Simulation summary

Crystal	Symmetry	Theory	Result
lead tin chloride PbSn₃Cl₈	Pm3̄m	r2SCAN+rVV10	mean Bader basin volume (Pb) 23.2 Å³; mean Bader basin volume (Sn) 22.0 Å³; mean Bader basin volume (Cl) 28.8 Å³
copper ruthenium fluoride CuRuF₇	Imma	r2SCAN+U	mean Bader basin volume (Cu) 8.8 Å³; mean Bader basin volume (Ru) 9.4 Å³; mean Bader basin volume (F) 14.7 Å³